First-principles data

We ran HSE06 hybrid DFT on ordered Hg0.25Zn0.75S0.75Se0.25 (P3m1, #156) and found that its E_form is -0.75 eV/atom. When TiVLiSe4 (Cm, #8) is calculated with DFT (PBEsol), the E_form is -1.04 eV/atom.